Crystal & System & Functional & Remark & Result \\
\hline
C on O's site with added H near the interface of amorphous Al2O3 on amorphous InGaZnO4 & 6.9 Å into the amorphous InGaZnO4 from interface 1 & HSE06 hybrid DFT & one site in one model; includes a wider rearrangement of the stack; an unsure charge correction; not checked against measurements & energy released on binding a free H atom, with the defect in charge state +5 both before and after 3.52 eV \\
carbon on the oxygen site with added hydrogen near the interface of a-SiO$_2$ on a-InGaZnO$_4$ & 2.5 Å into the amorphous InGaZnO4 from interface 2 & r2SCAN meta-GGA & one site in one model; includes a wider rearrangement of the stack; an unsure charge correction; its depth differs with its charge; not checked against measurements & energy released on binding a free H atom, with the defect in charge state +3 both before and after 3.58 eV \\
C on N's site with added H near the interface of SiO2 on the polar faces of GaN & 3.9 Å into the GaN from interface 1, the Ga face, (0001), of GaN against SiO2 & r2SCAN meta-GGA & one site in one model; not checked against measurements & energy released on binding a free H atom, with the defect in charge state +1 both before and after 3.19 eV; energy released on binding a free H atom, with the defect in charge state 0 both before and after 3.25 eV; E$_b$ vs. free H atom (E$_F$ = E$_V$ of GaN, positive when bound) 3.25 eV; BE w.r.t. free H atom (positive = bound, midgap E$_F$ in GaN) 2.55 eV; H binding energy E$_b$ (free-atom reference, positive if bound, E$_F$ at the GaN CBM) 1.37 eV \\
an N vacancy with added H near the interface of Si3N4 on Si(001) & 0.3 Å into the amorphous Si3N4 from interface 1 & r2SCAN meta-GGA & one site in one model; the defect moves or rebonds away from this site; includes a wider rearrangement of the stack; not checked against measurements & energy released on binding a free H atom, with the defect in charge state +1 both before and after 1.47 eV \\
O-deficient site (V_O) with added H close to the a-HfO$_2$/a-InGaZnO$_4$ interface & 5.7 Å into the amorphous HfO2 from interface 1 & HSE06 hybrid DFT & one site in one model; a lower structure may be missing; not checked against measurements & energy released on binding a free H atom, with the defect in charge state +2 both before and after -0.16 eV \\
H-decorated V_N near the interface between Al$_2$SiO$_5$ and GaN(0001) & 0.8 Å into the GaN from interface 2, the N face, (000-1), of GaN against Al2SiO5 & r2SCAN meta-GGA & one site in one model; includes a wider rearrangement of the stack; the passivant doesn't stay bonded at the defect; its depth differs with its charge; not checked against measurements & energy released on binding a free H atom, with the defect in charge state +2 both before and after 3.69 eV; E$_b$ vs. free H atom (E$_F$ = E$_V$ of GaN, positive when bound) 3.59 eV; BE w.r.t. free H atom (positive = bound, midgap E$_F$ in GaN) 2.67 eV \\
O-deficient site (V_O) with added H close to the a-HfO$_2$/a-SiO$_2$ interface & 2.0 Å into the amorphous HfO2 from interface 1 & HSE06 hybrid DFT & one site in one model; the defect moves or rebonds away from this site; a lower structure may be missing; not checked against measurements & hydrogen binding energy (positive when bound, relative to the free atom) for a midgap Fermi level in amorphous HfO$_2$ 2.21 eV \\
V_O–H pair near the orthorhombic Hf$_{0.5}$Zr$_{0.5}$O$_2$(100)/amorphous SiO$_2$ heterointerface & 5.9 Å into the orthorhombic Hf0.5Zr0.5O2 from interface 1 & r2SCAN meta-GGA & one site in one model; the passivant doesn't stay bonded at the defect; a nearby site is lower; a lower state of another sort isn't counted; its depth differs with its charge; not checked against measurements & binding energy (positive if bound) relative to a free H atom (Fermi level at the VBM of orthorhombic Hf0.5Zr0.5O2) 4.13 eV \\
O-deficient site (V_O) with added H close to the a-HfO$_2$/a-Al$_2$O$_3$ interface & 5.0 Å into the amorphous Al2O3 from interface 1 & r2SCAN meta-GGA & one site in one model; not checked against measurements & energy released on binding a free H atom, with the defect in charge state 0 both before and after 2.15 eV; binding energy with respect to atomic H (positive = exothermic binding) at E$_F$ = E$_C$ of amorphous HfO$_2$ 2.79 eV \\
an O vacancy with added H near the interface of SiO2 on Si(001) (model 3) & 0.3 Å into the Si from interface 1 & r2SCAN meta-GGA & one site in one model; not checked against measurements & energy released on binding a free H atom, with the defect in charge state 0 both before and after 1.82 eV; E$_b$ vs. free H atom (E$_F$ = E$_V$ of Si, positive if bound) 2.39 eV; hydrogen binding energy referenced to the free atom for a Fermi level in the middle of the silicon band gap (positive when bound) 2.01 eV; hydrogen binding energy referenced to the free atom for a Fermi level at the silicon conduction band edge (positive when bound) 2.08 eV \\
nitrogen on the oxygen site with added hydrogen near the interface of a-HfO$_2$ on a-InGaZn$_4$O$_7$ & 0.5 Å into the amorphous InGaZn4O7 from interface 1 & r2SCAN meta-GGA & one site in one model; its depth differs with its charge; the passivant doesn't stay bonded at the defect; not checked against measurements & energy released on binding a free H atom, with the defect in charge state +2 both before and after 4.23 eV \\